Simulation summary

1. indium phosphide, Si_{In}, charge state +1: r²SCAN (remark: such values missed their lab check, which had only other elements; one k-point can split like atoms by about 0.3 eV) initial-state P 2p core-level shift (CLS) in binding energy vs. pristine bulk, mean over 4 atoms 2.3 Å from the defect centre 0.66 eV, initial-state In 3d core-level shift (CLS) in binding energy vs. pristine bulk, mean over 11 atoms 4.1 Å from the defect centre 0.35 eV
2. gallium phosphide, P_{i}, charge state +1: r²SCAN (remark: such values missed their lab check, which had only other elements) initial-state P 2p core-level binding energy shift relative to the pristine crystal for an atom 0.0 Å from the defect center 0.59 eV, initial-state P 2p core-level shift (CLS) in binding energy vs. pristine bulk, mean over 2 atoms 2.2 Å from the defect centre 0.79 eV, initial-state Ga 2p core-level binding energy shift relative to the pristine crystal for an atom 2.2 Å from the defect center 0.38 eV, initial-state Ga 2p core-level shift (CLS) in binding energy vs. pristine bulk, mean over 2 atoms 2.9 Å from the defect centre 0.20 eV, initial-state Ga 2p core-level binding energy shift relative to the pristine crystal for an atom 3.2 Å from the defect center 0.45 eV, initial-state P 2p core-level binding energy shift relative to the pristine crystal for an atom 3.2 Å from the defect center 0.25 eV